- the aqueous cleavage of the Si-N bond of SiF3-NHSiH3 (a cluster model of silicon nitride) by HF2⁻, no further explicit waters, etchant at 1 mol/L, associative path: LC-ωPBE-D3(BJ)/SMD//B3LYP-D4 (remark: this method missed its lab check; no saddle was found, so a constrained structure stands in for it; with so few waters the separated reactants lie too high, so the etchant seems too reactive) Gibbs energy of the third transition state relative to the separated reactants (Si-N breaks, 25 °C) -57.2 kJ/mol
- Si–Ge bond-breaking step in the wet etching of SiGe (modeled by the Si(GeH3)(OH)2-GeH3 cluster) by aqueous HF with HCl, reactants plus 3 explicit H2O, preformed etchant complex conc. 1 M, associative mechanism: LC-ωPBE-D3(BJ)/SMD//B3LYP-D4 (remark: this method missed its lab check; in ωB97M-V/SMD it lies below a neighboring minimum, so is no barrier from that side) Gibbs energy of the third transition state relative to the separated reactants (2 H transfers, 25 °C) 74.3 kJ/mol
- the aqueous cleavage of the Ta-O bond of TaO(OH)2-OTaO(OH)2 (a cluster model of Ta2O5) by H2PO4⁻, 3 further explicit waters, etchant at 1 mol/L, a path on which the metal first binds the new group: r²SCAN-D4/SMD//B3LYP-D4 (remark: this method missed its lab check; in ωB97M-V/SMD it lies below a neighboring minimum, so is no barrier from that side; includes the metal's uptake of water; the metal may hold too few waters; forms with a further bridge, which can be much lower, were left out) Gibbs energy of the third transition state relative to the separated reactants (Ta-O breaks, 25 °C) -47.4 kJ/mol
- reaction of HF with Si(OH)2F–OSiH3 (model compound for SiO2) that cleaves the Si–O linkage in aqueous solution, no further explicit waters, etchant at 1 mol/L, associative path: r²SCAN-D4/SMD//B3LYP-D4 (remark: this method missed its lab check; in ωB97M-V/SMD it lies below a neighboring minimum, so is no barrier from that side; the vibrations don't confirm a saddle) Gibbs energy of the third transition state relative to the separated reactants (Si-O breaks, 25 °C) 18.6 kJ/mol
- cleavage of the Si–N bond of the silicon nitride cluster model Si(NH2)F2-NHSiH3 by H3PO4 in aqueous solution, 3 additional explicit water molecules, 1 M etchant, associative mechanism: LC-ωPBE-D3(BJ)/SMD//B3LYP-D4 (remark: this method missed its lab check; in ωB97M-V/SMD it lies below a neighboring minimum, so is no barrier from that side) Gibbs energy of the third transition state relative to the separated reactants (H transfer, 25 °C) -26.7 kJ/mol, Gibbs energy of the fourth transition state relative to the separated reactants (2 H transfers, 25 °C) -64.0 kJ/mol
- attack of F⁻(aq) that cleaves the Al–O linkage in Al(OH)2(H2O)–OSi(OH)3 (a molecular model of aluminum silicate), 3 additional explicit H₂O, etchant at 1 mol L⁻¹, path starting with binding of the new group at the metal center: LC-ωPBE-D3(BJ)/SMD//B3LYP-D4 (remark: this method missed its lab check; in ωB97M-V/SMD it lies below a neighboring minimum, so is no barrier from that side; includes the metal's uptake of water; the metal may hold too few waters; forms with a further bridge, which can be much lower, were left out) Gibbs energy of the third transition state relative to the separated reactants (Al-O breaks, 25 °C) -4.2 kJ/mol
- splitting of the Ge-Ge bond by aqueous F⁻ in the GeH2(OH)-GeH3 cluster representing germanium, 3 additional explicit water molecules, 1 M etchant, associative mechanism: ωB97M-V/SMD//B3LYP-D4 (remark: this method missed its lab check; no saddle was found, so a constrained structure stands in for it; in ωB97M-V/SMD it lies below a neighboring minimum, so is no barrier from that side) Gibbs energy of the third transition state relative to the separated reactants (Ge-O forms, 25 °C) 109.3 kJ/mol
- the aqueous cleavage of the Si-As bond of Si(OH)3-AsH2 (a cluster model of arsenic-doped silicon) by HF, 3 further explicit waters, etchant at 1 mol/L, associative path: LC-ωPBE-D3(BJ)/SMD//B3LYP-D4 (remark: this method missed its lab check; in ωB97M-V/SMD it lies below a neighboring minimum, so is no barrier from that side) Gibbs energy of the third transition state relative to the separated reactants (2 H transfers, 25 °C) 36.7 kJ/mol
- aqueous cleavage of the Si-O bond of SiF2-O in the ring SiF2O(SiH2O)3 (a cluster model of SiO2) by HF2⁻, 3 additional explicit water molecules, 1 M etchant, associative mechanism: PBE0-D3(BJ)/SMD//B3LYP-D4 (remark: this method missed its lab check; in ωB97M-V/SMD it lies below a neighboring minimum, so is no barrier from that side) Gibbs energy of the third transition state relative to the separated reactants (H transfer, 25 °C) -1.9 kJ/mol
- H3O⁺-mediated Si–O bond hydrolysis in Si(OSiH3)F2–OSiH3 (SiO2 cluster model) in aqueous solution, 3 additional explicit water molecules, 1 M etchant, associative mechanism: r²SCAN-D4/SMD//B3LYP-D4 (remark: this method missed its lab check; probably too high, as the hydronium must stay beside the bond) Gibbs energy of the third transition state relative to the separated reactants (H transfer, 25 °C) 71.6 kJ/mol, Gibbs energy of the fourth intermediate relative to the separated reactants (adduct, 25 °C) 71.0 kJ/mol, Gibbs energy of the fifth intermediate relative to the separated reactants (adduct, 25 °C) 69.0 kJ/mol, Gibbs energy of the fourth transition state relative to the separated reactants (Si-O breaks, 25 °C) 75.4 kJ/mol, Gibbs energy of the product complex relative to the separated reactants (25 °C) 51.9 kJ/mol
- the aqueous cleavage of the Ti-N bond of Ti(OH)3-NHTi(OH)3 (a cluster model of the oxidised surface of a nitride of Ti) by oxalic acid, 3 further explicit waters, etchant at 1 mol/L, a path on which the metal first binds the new group: LC-ωPBE-D3(BJ)/SMD//B3LYP-D4 (remark: this method missed its lab check; no saddle was found, so a constrained structure stands in for it; includes the metal's uptake of water; the metal may hold too few waters; forms with a further bridge, which can be much lower, were left out) Gibbs energy of the third transition state relative to the separated reactants (Ti-N breaks, 25 °C) -14.7 kJ/mol
- the aqueous cleavage of the In-Sb bond of InCl2(H2O)-SbH2 (a cluster model of InSb) by HCl, 3 further explicit waters, etchant at 1 mol/L, its parts already together, a path on which the metal first binds the new group: ωB97M-V/SMD//B3LYP-D4 (remark: this method missed its lab check; in ωB97M-V/SMD it lies below a neighboring minimum, so is no barrier from that side; includes the metal's uptake of water; the metal may hold too few waters) Gibbs energy of the third transition state relative to the separated reactants (In-Sb breaks, 25 °C) 9.5 kJ/mol